When Ga2TeSeS in Cc is calculated with r2SCAN+rVV10 shifted to the HSE06 gap, the n(589 nm) at 8° from the a axis is 3.09, the refractive index along the b axis at 589 nm is 3.20 and the refractive index at 589 nm approximately along c* is 3.39. We ran r2SCAN shifted to the HSE06 gap on double perovskite LiNd2OsO6 and found that its index of refraction at 589 nm for light polarized 4° from the c-axis is 2.26, its n(589 nm) at 37° from the a axis is 2.31 and its refractive index at 589 nm in a direction 17° from the b axis is 2.40. When BeGeAsP in I2_12_12_1 is calculated with r2SCAN shifted to the HSE06 gap, the RI at 589 nm (along a) is 3.56, the refractive index along the b axis at 589 nm is 3.55 and the n (E ∥ c, λ = 589 nm) is 3.49. When TlLaI in P-3m1 is calculated with r2SCAN+rVV10 shifted to the HSE06 gap, the index of refraction at 589 nm for light polarized perpendicular to the c-axis is 3.53 and the n (E ∥ c, λ = 589 nm) is 3.59. When LiSb4F13 in I-4 is calculated with r2SCAN shifted to the HSE06 gap, the index of refraction at 589 nm for light polarized perpendicular to the c-axis is 1.70 and the n (E ∥ c, λ = 589 nm) is 1.73. When K2NpPuS4 in P2/m is calculated with r2SCAN+rVV10 shifted to the HSE06 gap, the refractive index nearly perpendicular to (100) at a wavelength of 589 nm is 2.27, the index of refraction at 589 nm for light polarized 4° from the c-axis is 2.26 and the refractive index along the b axis at 589 nm is 2.80. We ran r2SCAN+rVV10 shifted to the HSE06 gap on Li2Ca3Br8 in Cmce and found that its RI at 589 nm (along a) is 1.78, its refractive index along the b axis at 589 nm is 1.77 and its n (E ∥ c, λ = 589 nm) is 1.77. When Cs4Y3NpSe8 in R-3m is calculated with r2SCAN+rVV10 shifted to the HSE06 gap, the index of refraction at 589 nm for light polarized perpendicular to the c-axis is 2.53 and the n (E ∥ c, λ = 589 nm) is 2.33. We ran r2SCAN shifted to the HSE06 gap on Pb2CuPaS5 in Cmc2_1 and found that its RI at 589 nm (along a) is 3.44, its refractive index along the b axis at 589 nm is 3.35 and its n (E ∥ c, λ = 589 nm) is 3.05. When Nd2V2O4(SeO3)4·H2O in C2/c is calculated with r2SCAN shifted to the HSE06 gap, the refractive index along the b axis at 589 nm is 1.99, the index of refraction at 589 nm for light polarized 25° from the c-axis is 1.99 and the n(589 nm) at 24° from the a axis is 2.03. When Ba4Ti11O26 in P1 is calculated with r2SCAN shifted to the HSE06 gap, the refractive index at 589 nm in a direction 16° from the b axis is 2.18, the n(589 nm) at 5° from the a axis is 2.18 and the refractive index at 589 nm approximately along c* is 2.25. When Sr2Al6O11 in Pnnm is calculated with r2SCAN shifted to the HSE06 gap, the RI at 589 nm (along a) is 1.68, the refractive index along the b axis at 589 nm is 1.69 and the n (E ∥ c, λ = 589 nm) is 1.68. When K2TlUBr8 in P2/m is calculated with r2SCAN+U shifted to the HSE06 gap, the n(589 nm) at 29° from the a axis is 1.79, the refractive index along the b axis at 589 nm is 1.97 and the index of refraction at 589 nm for light polarized 33° from the c-axis is 2.08. When NbOF3 in Aem2 is calculated with r2SCAN+rVV10 shifted to the HSE06 gap, the RI at 589 nm (along a) is 1.86, the refractive index along the b axis at 589 nm is 1.83 and the n (E ∥ c, λ = 589 nm) is 1.97. When RbLiThTe3 in Cmcm is calculated with r2SCAN+rVV10 shifted to the HSE06 gap, the RI at 589 nm (along a) is 3.04, the refractive index along the b axis at 589 nm is 2.65 and the n (E ∥ c, λ = 589 nm) is 2.90. When C40H28MnN2O6 in P-1 is calculated with r2SCAN+rVV10 shifted to the HSE06 gap, the n(589 nm) at 37° from the a axis is 1.64, the index of refraction at 589 nm for light polarized 34° from the c-axis is 1.98 and the refractive index at 589 nm in a direction 18° from the b axis is 2.29. We ran r2SCAN shifted to the HSE06 gap+SOC on Ca8Bi4H2O in I4/mmm and found that its index of refraction at 589 nm for light polarized perpendicular to the c-axis is 3.71 and its n (E ∥ c, λ = 589 nm) is 3.67. When Ag4O2N2S in Pna2_1 is calculated with r2SCAN shifted to the HSE06 gap, the RI at 589 nm (along a) is 2.58, the refractive index along the b axis at 589 nm is 2.40 and the n (E ∥ c, λ = 589 nm) is 2.43. We ran r2SCAN shifted to the HSE06 gap on Sb2O5 in Cmcm and found that its RI at 589 nm (along a) is 1.90, its refractive index along the b axis at 589 nm is 1.98 and its n (E ∥ c, λ = 589 nm) is 2.04. As measured, Sb2O5 (C2/c) has a refractive index of 2 (at 589 nm). When CsFeI3 in C2/c is calculated with r2SCAN+U+rVV10 shifted to the HSE06 gap, the n(589 nm) at 35° from the a axis is 2.07, the refractive index along the b axis at 589 nm is 2.07 and the index of refraction at 589 nm for light polarized 34° from the c-axis is 2.13. We ran r2SCAN+rVV10 shifted to the HSE06 gap on TlCu2ICl2 in P21/m and found that its index of refraction at 589 nm for light polarized 45° from the c-axis is 2.26, its refractive index along the b axis at 589 nm is 2.30 and its n(589 nm) at 24° from the a axis is 2.34. When perovskite SrHfS3 is calculated with r2SCAN shifted to the HSE06 gap, the RI at 589 nm (along a) is 3.01, the refractive index along the b axis at 589 nm is 2.99 and the n (E ∥ c, λ = 589 nm) is 2.95. We ran r2SCAN+rVV10 shifted to the HSE06 gap on C9H3F5O2 in P-1 and found that its n(589 nm) at 45° from the a axis is 1.44, its refractive index at 589 nm in a direction 53° from the b axis is 1.86 and its refractive index at 589 nm in a direction 46° from the b axis is 2.27. When BaAlH4I in C2/m is calculated with r2SCAN shifted to the HSE06 gap, the n(589 nm) at 17° from the a axis is 1.92, the refractive index along the b axis at 589 nm is 1.93 and the index of refraction at 589 nm for light polarized 18° from the c-axis is 1.94. When Eu2GeS4 in P2_1/m is calculated with r2SCAN shifted to the HSE06 gap, the refractive index along the b axis at 589 nm is 2.55, the refractive index nearly perpendicular to (100) at a wavelength of 589 nm is 2.65 and the index of refraction at 589 nm for light polarized 3° from the c-axis is 2.86. When Pb2O3 in Pmn2_1 is calculated with r2SCAN shifted to the HSE06 gap, the RI at 589 nm (along a) is 3.78, the refractive index along the b axis at 589 nm is 2.86 and the n (E ∥ c, λ = 589 nm) is 3.00. We ran r2SCAN shifted to the HSE06 gap on Ta2Pt3S8 in Pbam and found that its RI at 589 nm (along a) is 3.54, its refractive index along the b axis at 589 nm is 3.86 and its n (E ∥ c, λ = 589 nm) is 2.95. When LiNdP4O12 in C2/c is calculated with r2SCAN shifted to the HSE06 gap, the refractive index along the b axis at 589 nm is 1.61, the refractive index nearly perpendicular to (100) at a wavelength of 589 nm is 1.61 and the index of refraction at 589 nm for light polarized 3° from the c-axis is 1.63. In experiments on it, the refractive index is 1.58 (single crystal, at 632.8 nm, approximate). When EuMgSi2O6 in C2/c is calculated with r2SCAN shifted to the HSE06 gap, the index of refraction at 589 nm for light polarized 37° from the c-axis is 1.71, the refractive index along the b axis at 589 nm is 1.72 and the n(589 nm) at 51° from the a axis is 1.73. We ran r2SCAN shifted to the HSE06 gap on Mg2Nb2O7 in P-1 and found that its index of refraction at 589 nm for light polarized 53° from the c-axis is 1.96, its n(589 nm) at 13° from the a axis is 1.97 and its refractive index at 589 nm in a direction 36° from the b axis is 2.03. We ran r2SCAN+rVV10 shifted to the HSE06 gap on Ag2NiVSe4 in P-42m and found that its index of refraction at 589 nm for light polarized perpendicular to the c-axis is 1.98 and its n (E ∥ c, λ = 589 nm) is 2.81. When Tl3Sm3NpS8 in R-3m is calculated with r2SCAN+rVV10 shifted to the HSE06 gap, the index of refraction at 589 nm for light polarized perpendicular to the c-axis is 2.65 and the n (E ∥ c, λ = 589 nm) is 2.60.